formula & system & method & remark & result \\
\hline
gas-phase reaction e + SbFBr → SbF + Br⁺ + 2e & - & CCSD(T)//ωB97X-D3(BJ) & not checked against measurements & thermochemical threshold energy at 0 K 14.38 eV \\
individual Nb atom on a free-standing 1H-TaS$_2$ monolayer in which O occupies one S site of the upper S plane & - & rev-vdW-DF2 & the same calculation in r2SCAN+rVV10 missed its lab check & binding energy (at its deepest site, against the free atom, positive if bound) 7.27 eV; energy relative to the free atom (at the transition state for passing through) -4.20 eV; energy relative to bulk Nb (at its deepest site) 0.07 eV; energy relative to bulk Nb (at the transition state for passing through) 3.14 eV; energy relative to an adatom on the pristine sheet (at its deepest site) -0.39 eV; energy relative to an adatom on the pristine sheet (at the transition state for passing through) 2.68 eV \\
amorphous SiO2 with 4.1 OH per nm² & reaction O-H* + Ru(C6H6)(chd) → O-Ru(C6H6)(chd·H)* (Ru(C6H6)(chd) = (benzene)(1,3-cyclohexadiene)ruthenium) at a full inhibitor layer of (dimethylamino)trimethylsilane (bound by SiMe3(NMe2) + H* → SiC3H9* + C2H7N; 2.8 per nm²), 1.45 nm² cell, gas at 10 Pa & transition-state theory on ωB97M-V//r2SCAN+rVV10 & not checked against measurements; a spectator ligand has slipped on or left its metal; one patch of a glass that a learned potential made; the slab has a lower form; with estimated vibrations & Arrhenius activation energy of the reaction from the adsorbed state (250 °C) 3.56 eV; log10 of the rate constant of the reaction from the adsorbed state in s⁻¹ (250 °C) -21.8; log10 of the reverse rate constant in s⁻¹ (250 °C) 7.5; log10 of the forward rate per site in s⁻¹, ignoring the reverse reaction (250 °C) -29.3 \\
adsorbate-free Si(001)-(2×1) strained biaxially by −3.0% in the surface plane & reaction S (adatom) + Si (top layer) → S (top layer) + Si (adatom) (an adatom's exchange into the top layer), cell cross-section 2.22 nm² parallel to the surface & rev-vdW-DF2//r2SCAN+rVV10 & not checked against measurements & reaction energy 0.52 eV; reaction energy (to the product, at the best site found) 0.25 eV \\
gas-phase ligand exchange Ir(Me-amd)(CO)2 + BH3 → IrH(CO)2 + BH2N(C(CH3)(NCH3))(CH3) & Me-amd: N,N'-dimethylacetamidinate & PW6B95-D3(BJ)//ωB97X-D3(BJ) & not checked against measurements & reaction enthalpy at 298 K 17.2 kJ/mol \\
HF adsorbed on the silicon-terminated (112) face of tetragonal MoSi$_2$ already covered with 14.5 fluorine atoms per square nanometer & 1.24 nm² of surface per periodic cell & rev-vdW-DF2 & this method missed its lab check on clean surfaces; the surface itself rearranges; an adsorbed state may be short-lived; the layer has a lower arrangement that the search missed; may include a further rebuilding of the surface & adsorption energy (negative if bound) -0.29 eV; change in adsorption energy from the clean surface (positive if weaker) -0.03 eV \\
intermediate that forms as HF cleaves the Y–O bond of an aqueous Y(OH)$_2$(H$_2$O)-OY(OH)$_2$(H$_2$O) cluster representing Y$_2$O$_3$ & 3 further explicit waters, etchant at 1 mol/L, a path on which the metal first binds the new group; at this point: with the bond whole and a new group other than water on the metal & ωB97M-V/SMD//B3LYP-D4 & - & Y-O Wiberg bond order (bond to the leaving group) 0.45; intrinsic atomic orbital charge on the central Y 1.52 e; intrinsic atomic orbital charge on the leaving O -0.84 e; Y-F Wiberg bond order (new bond) 0.62 \\
pristine (0001) facet of α-phase Al$_2$O$_3$ & surface Al atom (bonded to 3 O, and to Cl of the adsorbate; 0.3 Å above the adsorbate-free surface's top heavy atom) beside intact adsorbed SiHCl3, adsorbed at a surface density of 0.73 × 10¹⁴ per cm² & r2SCAN ΔSCF on r2SCAN+rVV10 geometries & its lab check passed, but had no case like this; its calibration, in a metal, may not carry over; at best metastable, as a reacted form is lower; a bond of the surface opens & core-level Al 2p3/2 binding energy (from the vacuum level of the adsorbate-free surface, calibrated to one measured line) 78.53 eV \\